DFT results

According to r²SCAN, Zr2Fe2Ir2GaAl (P-4m2) has an AFM ordering temperature (TN) of 601 K, a T_ord (mean field) of 729 K, a Curie-Weiss temperature θCW of -480 K, a magnon bandwidth W of 234 meV and a spin-wave velocity vsw (maximum) of 71 km s⁻¹.